Formula & Space group & System & Method & γ$_{surf}$ [J/m²] \\
\hline
Lu$_3$Se$_2$S$_2$ & C2/m, #12 & (001) facet & r²SCAN+rVV10 & 0.72 \\
MoLi$_5$O$_5$ & C2/m, #12 & (22$\bar{3}$) facet & DFT-r2SCAN & 0.65 \\